According to r2SCAN, ordered Ti₂Ge₀.₅Si₀.₅ (P4/mcc, #124) has an interband ε2 (3 eV) of 14 and an interband ε2 (5 eV) of 12.
According to r2SCAN, HfRhAu2 (Cmcm) has an interband ε2 (3 eV) of 20 and an interband ε2 (5 eV) of 10.